Task: estimate the mBEEF result for Al₃MnTiHf₂ (P6mm, #183) (remark: doubtful).
Answer: net moment 0.3 μB per atom